First-principles data

Q: What does DFT-r2SCAN give for Nb2Cd3Sb4 (P-43m)?
A: The energy of formation is 0.20 eV per atom.

Task: estimate the rVV10 result for rhombohedral BiSb3S3Te3 (R3m) (remark: doubtful: it includes the strain energy of another functional's geometry).
Answer: energy of formation -0.19 eV per atom